Simulation summary

Formula	Symmetry	System	Functional	Remark	Result
Ga8As5Sb3	Pmm2	Ge substituting for As (site 1 of 4), 1 in 10	LDA	doubtful: it includes the strain energy of another functional's geometry	substitution energy 0.86 eV
La2MnIr3P4	P-4m2	-	r2SCAN	-	lattice constant a 4.197 Å; lattice constant c 9.529 Å
BiAlO3	P4mm	Hg substituting for Al, 1 in 8	LDA	-	calculated widest gap near the Fermi level 1.660 eV; calculated gap between filled and empty levels 0.000 eV
Ac4O4Br3Cl	I4mm	-	HLE17	doubtful	hole mass (harmonic mean over directions) 1.085 m_e
MnIr3Al2	No. 164	Ga-for-Al substitution, substituted fraction x = 1/12	PBEsol+DMFT	-	largest lasting moment of a d shell in the paramagnet 3.719 μB; largest instantaneous moment of a d shell 3.859 μB
Pt6Al7InSi	No. 1	-	r2SCAN	-	density 10.21 g/cm³; mean distance to the nearest neighbour 2.529 Å; lattice constant a 6.753 Å; lattice constant b 6.761 Å; lattice constant c 6.766 Å; mean distance from In to its 11 nearest neighbours 2.885 Å
Bi4Te4SeS	No. 10	-	r2SCAN+D3(BJ)	-	volume 32.4 Å³ per atom
ScInAl2N4	Pmm2	Cd substituting for Al (site 1 of 2), 1 in 8	r2SCAN	-	substitution energy 5.27 eV
Ta3WMo2	No. 65	(1 0 0) face, 4.6 Å slab	HSEsol+SOC	-	density of states within about 0.2 eV of the Fermi level 0.951 states/eV per atom
Ti5Se4	No. 87	Pb-for-Ti substitution (7-fold site), substituted fraction x = 1/15	r2SCAN+SOC	-	density of states within about 0.4 eV of the Fermi level 0.676 states/eV per atom
Mg3Nb6O11	No. 164	Se-for-Mg substitution (6-fold site), substituted fraction x = 1/6	r2SCAN	-	lattice constant a 6.039 Å; lattice constant c 7.725 Å; mean distance from the doped site to its 6 nearest neighbours 2.534 Å; change in volume per atom 3.189 %
ZrVAt6	No. 162	-	HSE06+D3(BJ)	-	calculated widest gap near the Fermi level 1.560 eV; calculated gap between filled and empty levels 1.560 eV; largest spin moment on one atom 2.614 μB